Q: What does DFT (PBEsol) give for the band of the Ge-Si stretch of SiH2 bonded to C and Ge (mixed with the motion of the slab's own bonds; one mode per cell) at the reacting site after the step SiH3CH3(g) → SiH2CH3* + H* (at the two atoms of one dimer (bare Si and bare Ge)) on clean Si(001)-2×1 (2.4 nm² cell) (remark: not checked against measurements; the product may have lower forms)?
A: The out-of-plane IR intensity per cell is 0.0 km/mol.

Task: estimate the rev-vdW-DF2 result for the band of the rock of CH3 bonded to Si (mixed with the antisymmetric Si-C stretch of CH3 bonded to Si; motion of the slab's own bonds; the 3rd highest in wavenumber of 3 such; 12 modes per cell) on α-cristobalite SiO2(101) with OSi(CH3)3 and OH surface densities of 2.4 and 2.4 nm⁻², respectively (A_cell = 1.6 nm²) (remark: not checked against measurements; one of several forms of this termination; less sure, as it couples to atoms that were held).
Answer: out-of-plane IR intensity per cell 2.8 km/mol